Crystal; Symmetry; Case; Method; Result
CuGeF4; C2/c, No. 15; at a pressure of 9 GPa; r2SCAN0; net moment 0.17 μB per atom
Na2SnBrI3; I4mm; at 3 GPa; PET-OMAD-S (machine-learned potential); volume 35.7 Å³ per atom